formula & system & method & remark & harmonic wavenumber (intensity-weighted mean) [cm-1] \\
\hline
hydroxylated α-cristobalite SiO$_2$(101) (single silanols, 4.9 OH/nm²) & band of the rock of CH3 bonded to Si (the highest in wavenumber of 3 such; 2 modes per cell) at the reacting site after the step O-H* + SiMe3(OMe) → O-SiMe2(OMe)* + CH4, cell area 1.6 nm² & GGA-PBEsol & such values missed their lab check in r2SCAN+rVV10; the product may have lower forms & 811 \\